First-principles data

Formula; System; Theory; Remark; Electronic reaction energy [eV]; Reaction free energy with each gas at 1 bar (200 °C) [eV]; Reaction free energy with each gas at 1 bar (300 °C) [eV]; Reaction free energy with each gas at 1 bar (400 °C) [eV]
reaction Mo(C6H6)2(g) + 3 (CH3)2NNH2(g) → Mo(s) + 3 CH3NCH2(g) + 9/2 C2H4(g) + 3 HCN(g); -; RPBE//rev-vdW-DF2; this method missed its lab check, putting depositions too far uphill; 2.89; -3.40; -4.55; -5.71
reaction Ir(C2H4)2Cp(g) + 41/4 O2(g) → Ir(s) + 9 CO2(g) + 4 H2(g) + 5/2 H2O(g); -; optB88-vdW//rev-vdW-DF2; this method missed its lab check, putting depositions too far uphill; -42.80; -45.41; -45.87; -46.34
reaction Ru(cymene)(tmm)(g) + 4 H2(g) → Ru(s) + 7 C2H4(g); cymene: p-cymene, tmm: trimethylenemethane; optB88-vdW//rev-vdW-DF2; this method missed its lab check, putting depositions too far uphill; 1.89; -0.15; -0.64; -1.10
reaction RhCl(PF3)2(g) + 1/6 Al(CH3)3(g) → Rh(s) + 1/6 AlCl3(g) + 2 PF3(g) + 1/2 CH3Cl(g); -; optB88-vdW//rev-vdW-DF2; this method missed its lab check, putting depositions too far uphill; -0.50; -1.58; -1.78; -1.98
reaction MoO2Cl2(g) + 5/3 Si3H8(g) → MoSi2(s) + SiCl2(g) + 2 SiO(g) + 20/3 H2(g); -; rev-vdW-DF2; this method missed its lab check, putting depositions too far uphill; 0.85; -3.24; -4.01; -4.78
gas-to-solid reaction forming one IrAl(s) from IrF6(g) and 8 Al(CH3)2Cl(g), with 4 Al(CH3)Cl2(g), 3 Al(CH3)F2(g) and 9 CH3(g) as by-products; -; RPBE//rev-vdW-DF2; this method missed its lab check, putting depositions too far uphill; 0.22; -5.06; -5.99; -6.91